DFT results

With r2SCAN+U, we obtain for rhombohedral La2NiVO6 (R-3, No. 148) a computed Eg (direct) of 1.30 eV.
With DFT-PBE, we obtain for monoclinic Li4OsO6 (C2/m, No. 12) a computed Eg (direct) of 1.11 eV.